DFT results

crystal  symmetry  functional  average Se-site bond length (4 nearest neighbors) [Å]
monoclinic SeO2  C2/c  rVV10  1.912
monoclinic Mg3CdHg2Se6  C2/m  DFT-PBEsol  2.654
LiSeO3F  C2/m  r2SCAN+D3(BJ)  1.639
monoclinic BeMn3Se4  Cm  DFT-PBEsol  2.407